hexagonal KInO2 in P6_3/mmc, ε_biax = +2% in the (11-20) plane | DFT-LDA | E(ε) − E(0) 6.885 meV/atom | average of the two in-plane principal stresses (tension taken as positive) 3.852 GPa